Simulation summary

1. RbNiRhF6 (P312): r²SCAN+U absolute value of the nuclear quadrupole coupling constant of nickel 2.43 MHz, highest NQR transition frequency for Ni 1.21 MHz, principal EFG component Vzz at the Rh site -1.21 ×10²¹ V/m², Rh quadrupolar asymmetry parameter ηQ 0.00, principal EFG component Vzz at the F site 12.5 ×10²¹ V/m², F quadrupolar asymmetry parameter ηQ 0.75
2. Rb2NiF4 (I4/mmm): r²SCAN+U absolute value of the nuclear quadrupole coupling constant of nickel 13.3 MHz, highest NQR transition frequency for Ni 6.63 MHz
3. Ba2MgAu3Sn4 (P-4m2): r2SCAN absolute value of the nuclear quadrupole coupling constant of magnesium 4.62 MHz, highest NQR transition frequency for Mg 1.39 MHz
4. MnMo6Se8 Chevrel phase: r2SCAN absolute value of the nuclear quadrupole coupling constant of molybdenum 1.45 MHz, highest NQR transition frequency for Mo 0.421 MHz
5. Sr2InPuO6 (P21/c): r²SCAN+U absolute value of the nuclear quadrupole coupling constant of indium 22.6 MHz, highest NQR transition frequency for In 3.45 MHz
6. CsNH2 (P1): r2SCAN absolute value of the nuclear quadrupole coupling constant of nitrogen 3.84 MHz, highest NQR transition frequency for N 3.62 MHz
7. MnGaIBr4 (P-1): r²SCAN+U+rVV10 absolute value of the nuclear quadrupole coupling constant of gallium 12.3 MHz, highest NQR transition frequency for Ga 6.25 MHz, principal EFG component Vzz at the I site -22.9 ×10²¹ V/m², I quadrupolar asymmetry parameter ηQ 0.20, absolute value of the nuclear quadrupole coupling constant of iodine 381 MHz, highest NQR transition frequency for I 113 MHz
8. Ba2Mg6AgAl (R-3m): r2SCAN absolute value of the nuclear quadrupole coupling constant of magnesium 8.95 MHz, highest NQR transition frequency for Mg 2.68 MHz, principal EFG component Vzz at the Ag site -3.11 ×10²¹ V/m², Ag quadrupolar asymmetry parameter ηQ 0.00, principal EFG component Vzz at the Al site -0.25 ×10²¹ V/m², Al quadrupolar asymmetry parameter ηQ 0.00
9. LaCuZnAl2 (Imm2): r2SCAN absolute value of the nuclear quadrupole coupling constant of copper 4.94 MHz, highest NQR transition frequency for Cu 2.53 MHz, principal EFG component Vzz at the Zn site -2.76 ×10²¹ V/m², Zn quadrupolar asymmetry parameter ηQ 0.52, absolute value of the nuclear quadrupole coupling constant of zinc 8.14 MHz, highest NQR transition frequency for Zn 2.33 MHz
10. Ti2InSb3 (P-4m2): r2SCAN absolute value of the nuclear quadrupole coupling constant of indium 157 MHz, highest NQR transition frequency for In 26.2 MHz
11. Nd2GeB2O8 (Pbcn): r2SCAN absolute value of the nuclear quadrupole coupling constant of boron 0.623 MHz, highest NQR transition frequency for B 0.318 MHz
12. Th2Pt4BeSi3 (P-4m2): r2SCAN absolute value of the nuclear quadrupole coupling constant of beryllium 0.135 MHz, highest NQR transition frequency for Be 0.067 MHz
13. CuAu5In2 (Pbam): r2SCAN absolute value of the nuclear quadrupole coupling constant of indium 51.3 MHz, highest NQR transition frequency for In 8.42 MHz
14. Sr3V(BO3)3 (R-3): r²SCAN+U absolute value of the nuclear quadrupole coupling constant of boron 2.67 MHz, highest NQR transition frequency for B 1.34 MHz
15. NaCu2SnF8 (Cmmm): r²SCAN+U absolute value of the nuclear quadrupole coupling constant of copper 62.9 MHz, highest NQR transition frequency for Cu 32.0 MHz, principal EFG component Vzz at the Sn site 9.45 ×10²¹ V/m², Sn quadrupolar asymmetry parameter ηQ 0.22
16. Na3GdBr3Cl3 (R3): r²SCAN+rVV10 absolute value of the nuclear quadrupole coupling constant of bromine 56.8 MHz, highest NQR transition frequency for Br 31.1 MHz, principal EFG component Vzz at the Cl site 3.49 ×10²¹ V/m², Cl quadrupolar asymmetry parameter ηQ 0.92, absolute value of the nuclear quadrupole coupling constant of chlorine 6.89 MHz, highest NQR transition frequency for Cl 3.90 MHz
17. BaVF4 (Cmcm): r²SCAN+U absolute value of the nuclear quadrupole coupling constant of vanadium 3.28 MHz, highest NQR transition frequency for V 0.702 MHz
18. Cu2SbAs (Amm2): r2SCAN absolute value of the nuclear quadrupole coupling constant of arsenic 124 MHz, highest NQR transition frequency for As 61.8 MHz
19. Pt3CuGa (C2/c): r2SCAN absolute value of the nuclear quadrupole coupling constant of gallium 10.5 MHz, highest NQR transition frequency for Ga 5.33 MHz
20. KVMoF6 (P312): r²SCAN+U absolute value of the nuclear quadrupole coupling constant of vanadium 0.849 MHz, highest NQR transition frequency for V 0.182 MHz, principal EFG component Vzz at the Mo site 2.01 ×10²¹ V/m², Mo quadrupolar asymmetry parameter ηQ 0.00, absolute value of the nuclear quadrupole coupling constant of molybdenum 1.07 MHz, highest NQR transition frequency for Mo 0.321 MHz
21. Mn2CuSb3 (P-4m2): r2SCAN absolute value of the nuclear quadrupole coupling constant of copper 3.36 MHz, highest NQR transition frequency for Cu 1.68 MHz
22. Tl2AgBiF6 (C2/m): r2SCAN absolute value of the nuclear quadrupole coupling constant of bismuth 63.5 MHz, highest NQR transition frequency for Bi 10.5 MHz
23. Li(NH3)BH4 (Pnma): r²SCAN+rVV10 absolute value of the nuclear quadrupole coupling constant of boron 0.174 MHz, highest NQR transition frequency for B 0.092 MHz, principal EFG component Vzz at the N site -7.38 ×10²¹ V/m², N quadrupolar asymmetry parameter ηQ 0.02, absolute value of the nuclear quadrupole coupling constant of nitrogen 3.65 MHz, highest NQR transition frequency for N 2.75 MHz
24. ullmannite-type PdSbS (P213): r2SCAN absolute value of the nuclear quadrupole coupling constant of sulfur 8.64 MHz, highest NQR transition frequency for S 4.32 MHz
25. K2InCl3 (Pmmn): r²SCAN+rVV10 absolute value of the nuclear quadrupole coupling constant of indium 163 MHz, highest NQR transition frequency for In 27.2 MHz
26. BiHgI (C2/m): r²SCAN+rVV10 absolute value of the nuclear quadrupole coupling constant of iodine 344 MHz, highest NQR transition frequency for I 102 MHz
27. suzukiite (BaVSi2O7): r²SCAN+U absolute value of the nuclear quadrupole coupling constant of vanadium 10.1 MHz, highest NQR transition frequency for V 2.16 MHz, principal EFG component Vzz at the Si site 2.48 ×10²¹ V/m², Si quadrupolar asymmetry parameter ηQ 0.72
28. Zr2PdPtCu2In2 (P-4m2): r2SCAN absolute value of the nuclear quadrupole coupling constant of palladium 3.28 MHz, highest NQR transition frequency for Pd 0.985 MHz, principal EFG component Vzz at the In site -0.66 ×10²¹ V/m², In quadrupolar asymmetry parameter ηQ 0.97, absolute value of the nuclear quadrupole coupling constant of indium 12.2 MHz, highest NQR transition frequency for In 1.87 MHz
29. picromerite (K2Mg(SO4)2·6H2O): r2SCAN absolute value of the nuclear quadrupole coupling constant of magnesium 5.58 MHz, highest NQR transition frequency for Mg 1.64 MHz, principal EFG component Vzz at the S site -0.74 ×10²¹ V/m², S quadrupolar asymmetry parameter ηQ 0.48, absolute value of the nuclear quadrupole coupling constant of sulfur 1.25 MHz, highest NQR transition frequency for S 0.648 MHz
30. Sc2Fe5GeB2 (P4/mbm): r2SCAN absolute value of the nuclear quadrupole coupling constant of germanium 14.2 MHz, highest NQR transition frequency for Ge 2.37 MHz, principal EFG component Vzz at the B site -0.46 ×10²¹ V/m², B quadrupolar asymmetry parameter ηQ 0.48, absolute value of the nuclear quadrupole coupling constant of boron 0.454 MHz, highest NQR transition frequency for B 0.236 MHz
31. BaLaSb2Se6 (P21/c): r²SCAN+rVV10 absolute value of the nuclear quadrupole coupling constant of lanthanum 23.6 MHz, highest NQR transition frequency for La 4.54 MHz
32. RbCaVS4 (P21/m): r²SCAN+rVV10 absolute value of the nuclear quadrupole coupling constant of calcium 2.01 MHz, highest NQR transition frequency for Ca 0.421 MHz, principal EFG component Vzz at the V site -1.53 ×10²¹ V/m², V quadrupolar asymmetry parameter ηQ 0.77, absolute value of the nuclear quadrupole coupling constant of vanadium 1.92 MHz, highest NQR transition frequency for V 0.386 MHz